SnO2Se2Cl8 [C2/c]
functional: hybrid DFT (HSE06)
calculated least direct gap: 4.16 eV
calculated band gap with spin-orbit coupling: 4.02 eV
calculated least direct gap with spin-orbit coupling: 4.14 eV

YbFe(OH)2Cl2 [Cm, #8]
functional: hybrid DFT (HSE06)
calculated least direct gap: 1.24 eV

CsCdAuS2 [Cmme, #67]
functional: hybrid DFT (HSE06)
calculated least direct gap: 3.31 eV
calculated band gap with spin-orbit coupling: 2.94 eV
calculated least direct gap with spin-orbit coupling: 3.10 eV
measured: CsCdAuS2 (orthorhombic): band gap 3.06 eV

Ba3In2Sb4 [C2/c, #15]
functional: hybrid DFT (HSE06)
calculated least direct gap: 1.00 eV
calculated band gap with spin-orbit coupling: 0.75 eV
calculated least direct gap with spin-orbit coupling: 0.88 eV

Rb2ZnO2 [Ibam, #72]
functional: hybrid DFT (HSE06)
calculated least direct gap: 3.58 eV
calculated band gap with spin-orbit coupling: 3.57 eV

Ca8H2As4O [I4/mmm, #139]
functional: hybrid DFT (HSE06)
calculated least direct gap: 1.88 eV
calculated band gap with spin-orbit coupling: 1.82 eV

Rb2BaPuO5 [Immm]
functional: hybrid DFT (HSE06)
calculated least direct gap: 2.79 eV

C12H18O2S [C2, #5]
functional: hybrid DFT (HSE06)
calculated least direct gap: 4.59 eV
calculated band gap with spin-orbit coupling: 4.59 eV

Zn2SeS [R3m, #160]
functional: hybrid DFT (HSE06)
calculated least direct gap: 2.62 eV
calculated band gap with spin-orbit coupling: 2.49 eV
calculated least direct gap with spin-orbit coupling: 2.49 eV

RbK2Al3F12 [R-3m, #166]
functional: hybrid DFT (HSE06)
calculated least direct gap: 8.93 eV
calculated band gap with spin-orbit coupling: 8.91 eV

K2NaMoF6 [Fm-3m, #225]
functional: r²SCAN+U
calculated least direct gap: 4.51 eV

K3YIn2O6 [C2/m]
functional: hybrid DFT (HSE06)
calculated least direct gap: 4.30 eV
calculated band gap with spin-orbit coupling: 4.07 eV

K2Ag2MgBr6 [C2/m, #12]
functional: hybrid DFT (HSE06)
calculated least direct gap: 3.34 eV
calculated band gap with spin-orbit coupling: 3.32 eV

LiPa2TaO8 [Cmmm, #65]
functional: hybrid DFT (HSE06)
calculated least direct gap: 4.59 eV
calculated band gap with spin-orbit coupling: 4.35 eV
calculated least direct gap with spin-orbit coupling: 4.39 eV

TlHSeO4 [P2_1/m, #11]
functional: hybrid DFT (HSE06)
calculated least direct gap: 5.13 eV
calculated band gap with spin-orbit coupling: 4.98 eV
calculated least direct gap with spin-orbit coupling: 4.98 eV

NaVOF4·H2O [Pna2_1, #33]
functional: hybrid DFT (HSE06)
calculated least direct gap: 5.16 eV
calculated band gap with spin-orbit coupling: 5.16 eV